First-principles data

tetragonal SrCoSO₂ [P4/mmm] was studied in GGA-PBEsol, where its magnetic moment equals 0.00 μ_B/atom.